Calculated properties

Compound  Symmetry  Functional  Result
Rb2K5Au3O2  I4/mmm  r²SCAN  2p orbital population per O atom (occupied states) 5.4; occupied O 2p band centre relative to the VBM -0.42 eV
Hf3Zr3FeSn2  P-62m  r²SCAN  5d orbital population per Hf atom (occupied states) 3.1; occupied Hf 5d band center relative to the Fermi level -1.64 eV; 4d orbital population per Zr atom (occupied states) 3.1; occupied Zr 4d band center relative to the Fermi level -1.65 eV; 3d orbital population per Fe atom (occupied states) 6.8; occupied Fe 3d band center relative to the Fermi level -2.09 eV
Zr5TiIn3  P6_3/mcm  r²SCAN  4d orbital population per Zr atom (occupied states) 3.1; occupied Zr 4d band center relative to the Fermi level -1.39 eV; 3d orbital population per Ti atom (occupied states) 2.7; occupied Ti 3d band center relative to the Fermi level -1.26 eV; 5s orbital population per In atom (occupied states) 1.1; occupied In 5s band center relative to the Fermi level -6.03 eV
Ti4O  Pmmm  r²SCAN  3d orbital population per Ti atom (occupied states) 2.9; occupied Ti 3d band center relative to the Fermi level -1.49 eV; 2p orbital population per O atom (occupied states) 4.9; occupied O 2p band center relative to the Fermi level -7.45 eV
barium zinc tantalate (Ba3ZnTa2O9)  P-3m1  r²SCAN  2p orbital population per O atom (occupied states) 5.1; occupied O 2p band centre relative to the VBM -1.85 eV
Lu3O2F5  Pnma  r²SCAN  2p orbital population per F atom (occupied states) 5.6; occupied F 2p band centre relative to the VBM -3.92 eV
AcB2O4I  P-1  r²SCAN  2p orbital population per O atom (occupied states) 4.8; occupied O 2p band centre relative to the VBM -5.36 eV; 5p orbital population per I atom (occupied states) 5.2; occupied I 5p band centre relative to the VBM -1.84 eV
CuAlGeTe4  I-4  r2SCAN+rVV10  5s orbital population per Te atom (occupied states) 1.8; occupied Te 5s band centre relative to the VBM -11.34 eV; 5p orbital population per Te atom (occupied states) 4.3; occupied Te 5p band centre relative to the VBM -2.89 eV